Computed values

* sinoite (disilicon dinitride oxide), C incorporated on the N sublattice complexed with a N antisite on the O site, charge -1, spin 1/2, about C1 symmetry, nucleus: Si with 4 N at 1.62 to 1.77 Å, 4.38 Å from the atom with the most spin: PBEsol on HSE06 geometries (remark: the isotropic part lacks core polarization) ²⁹Si isotropic hyperfine coupling constant -30.0 MHz, anisotropic ²⁹Si hyperfine constant b (A∥ = a + 2b) -3.06 MHz
* HfSiO4 (hafnium silicate) in I4_1/amd, Ti incorporated on the Hf sublattice complexed with the O vacancy, charge -2, spin 1, about Cs symmetry, nucleus: Si with 4 O at 1.58 to 1.65 Å, 3.16 Å from the atom with the most spin: PBEsol on HSE06 geometries (remark: the isotropic part lacks core polarization) ²⁹Si isotropic hyperfine coupling constant -6.68 MHz, anisotropic ²⁹Si hyperfine constant b (A∥ = a + 2b) -0.46 MHz
* 3C-silicon carbide, B incorporated on the C sublattice complexed with an interstitial H atom, 3C polytype, charge +1, spin 1/2, about C2v symmetry, nucleus: Si with 4 C at 1.88 to 1.90 Å, 4.78 Å from the atom with the most spin, mean of 2 alike: PBEsol on HSE06 geometries (remark: probably depends on the cell's size; the isotropic part lacks core polarization) ²⁹Si isotropic hyperfine coupling constant 1.66 MHz, anisotropic ²⁹Si hyperfine constant b (A∥ = a + 2b) -1.65 MHz
* diamond cubic silicon, Bi on a lattice site complexed with Se on a lattice site, charge 0, spin 1/2, about C3v symmetry, nucleus: Si with 3 Si at 2.33 to 2.34 Å and 1 Se at 2.44 Å, with the most spin, mean of 3 alike: PBEsol on HSE06 geometries (remark: probably depends on the cell's size; the isotropic part lacks core polarization) ²⁹Si isotropic hyperfine coupling constant -12.0 MHz, anisotropic ²⁹Si hyperfine constant b (A∥ = a + 2b) -8.95 MHz